Within PBE0-D3(BJ)//ωB97X-D3(BJ), the gas-phase dissociative ionization e⁻ + AlMe(nPr) → AlMe⁺ + nPr + 2 e⁻ (remark: not checked against measurements) is found to have a 0 K thermochemical threshold energy of 9.38 eV. gaseous CH3CHOH was studied in ωB97M-V//ωB97X-D3(BJ) (remark: not checked against measurements), where its adiabatic IP equals 6.62 eV.